BiO6Pb2Sc [R-3]
functional: MACE-MPA-0 (machine-learned potential)
volume: 14.6 Å3/atom

AlHgSbSe [R3m]
functional: r2SCAN
lowest zone-center optical phonon frequency (negative if imaginary): 28.13 cm-1